Calculated properties

tetragonal Al<sub>3</sub>Hf in I4/mmm, substrate-free layer, 1.17 nm thick, parallel to the (112) plane, D022 structure, 5 atomic layers by PBEsol + non-self-consistent spin-orbit coupling on rescaled r2SCAN geometries => g(E<sub>F</sub>), electronic density of states per atom at the Fermi level 0.413 states/(eV atom)
2H-MoTe2 (P63/mmc) with Zr on 4.17% of the Mo sites (5.4×10²⁰ cm⁻³), bulk layered crystal, periodic array of neutral dopants, at the undoped r2SCAN+rVV10 lattice, site symmetry mm2, no spin-orbit coupling by TASK on r2SCAN+rVV10 geometries (remark: not checked against measurements; another form is close in energy, and other methods may prefer it) => total magnetization per dopant atom 2 μ_B, site-projected magnetic moment of Zr 0.13 μ_B, moment carried by the atoms neighbouring zirconium -0.18 μ_B
clean Si(001)-2×1, strained by +1.5% in its plane, reaction SiH2Cl2(g) → SiHCl2* + H* (dissociative adsorption) at the two atoms of one dimer (bare Si and bare Si), 2.44 nm² cell by transition-state theory on rev-vdW-DF2//r2SCAN+rVV10 (remark: r2SCAN+rVV10 missed its lab check on barriers) => log10 of the rate constant in s⁻¹ from the adsorbed state at 800 °C 10.4, log10 of the rate constant in s⁻¹ from the adsorbed state at 1000 °C 10.6
α-quartz silicon dioxide, Te<sub>O</sub> center, charge +1, spin 1/2, about C1 symmetry, nucleus: O with 2 Si at 1.59 to 1.63 Å, 3.19 Å from the atom with the most spin by r2SCAN on HSE06 geometries => electric quadrupole interaction constant eQV_zz/h of O-17 -4.99 MHz, Voronoi spin population of the atom 0.019 electrons